Compound & Space group & Case & Method & net Bader charge of the Ir atom in the transition state [e] & Magnetic moment of Ir at the transition state [μ_B] & Transition-state relaxation volume [Å3] & Nearest iridium-nitrogen distance at the transition state [angstrom] & Nearest iridium-aluminum distance at the transition state [angstrom] & Nearest iridium-titanium distance at the transition state [angstrom] \\
\hline
TiAlN2 & I41/amd & Ir migration by the interstitial mechanism, an ordered alloy & r2SCAN & -0.47 & 0 & 29.4 & 1.88 & 2.12 & 2.13 \\